Calculated properties

| Compound | Case | Theory | Hirshfeld group charge Q of the atoms originating from the first reactant [e] |
|---|---|---|---|
| reactant-complex minimum on the gas-phase potential energy surface for the oxidative addition Ni(PF3)3 + CH3CH2I → Ni(C2H5)I(PF3)3 | in the singlet electronic state | ωB97X-V | -0.24 |